Computed values

crystal & system & method & remark & chain tilt θ$_{t}$ away from the perpendicular to the surface [deg] \\
\hline
(110) face of bare tungsten & ordered monolayer of the phosphonic acid C8H19O3P (R-PO(OH)2 → RPO3* + H2, R = octyl), 1-molecule cell, 3.54 molecules/nm² & rev-vdW-DF2 & this kind of calculation missed its lab check; such tilts were far too large & 50 \\